First-principles data

SrAl2TeSe3 in C2 by HSEsol => formation energy from the elements -1.30 eV/atom